Calculated properties

According to r2SCAN on HSE06 geometries, the beryllium-beryllium pair (BeGa–BeGa) in beta-gallia (C2/m, No. 12) (charge -1, spin 1/2, on the Ga site with 4 O at a mean 1.84 Å and the Ga site with 4 O at a mean 1.84 Å, about Cs symmetry, nucleus: Ga with 4 O at 1.83 to 1.87 Å, 3.45 Å from the atom with the most spin, mean of 2 alike) (remark: the isotropic part lacks core polarization; in a test radical the isotropic part was over 25% off the all-electron value) has an isotropic hf interaction constant a of ⁶⁹Ga of -11.2 MHz and an anisotropic part (A∥ − a_iso)/2 of the ⁶⁹Ga hyperfine interaction of 0.49 MHz.
At the r2SCAN on HSE06 geometries level, Ca on Ga's site next to interstitial H in wurtzite GaN (P63mc) (charge +1, spin 1/2, about C1 symmetry, nucleus: Ga with 4 N at 1.91 to 1.98 Å, 1.98 Å from the atom with the most spin) (remark: the isotropic part lacks core polarization; in a test radical the isotropic part was over 25% off the all-electron value) shows an isotropic hf interaction constant a of ⁶⁹Ga of -80.8 MHz and an anisotropic part (A∥ − a_iso)/2 of the ⁶⁹Ga hyperfine interaction of 1.55 MHz.